First-principles data

According to r2SCAN+rVV10, In2Sb2Te5 (R-3m) has a cell volume per atom of 34 Å^3/atom.

Measurements on Sb2Te3 (R-3m) find a density of 6.57 g/cm³ and a cohesive energy of 2.53 eV per atom (heats of formation). According to r2SCAN+rVV10, rhombohedral Sb₂Te₃ (#166) has a mass density of 6.33 g/cm^3, an E_compound − E_competing phases of -36 meV per atom and an energy of cohesion of 2.75 eV/atom.